DFT results

crystal  space group  case  functional  remark  A_iso(¹⁷⁷Hf) [MHz]  ¹⁷⁷Hf dipolar HFC A_dip (A∥ = A_iso + 2A_dip) [MHz]
monoclinic HfO2  No. 14  barium at the hafnium position neighboring barium at the hafnium position (Ba_Hf–Ba_Hf), charge -1, spin 1/2, about C1 symmetry, nucleus: Hf with 7 O at 2.01 to 2.28 Å, 2.01 Å from the atom with the most spin  r²SCAN on HSE06 geometries  this charge is never the stable one; the isotropic part lacks core polarization  -24.2  -0.66